Calculated properties

| Compound | Symmetry | Case | Theory | Volume [Å³/atom] |
|---|---|---|---|---|
| CuGaO$_6$Si$_2$ | R3, #146 | +2% equibiaxial strain in (0001) | LDA | 8.9 |